DFT results

With r²SCAN, we obtain for the (C(N)–Ga(Al)) defect complex in AlN (in the q = -1 charge state) (remark: such values missed their lab check, which had only other elements) an Al 2p ΔBE (initial state, defective minus perfect crystal, 3-atom average at 2.3 Å from the defect center) of -1.13 eV, an Al 2p ΔBE (initial state, defective minus perfect crystal, 4-atom average at 3.3 Å from the defect center) of -0.46 eV and an initial-state Al 2p core-level binding energy shift relative to the pristine crystal for an atom 3.9 Å from the defect center of -0.33 eV.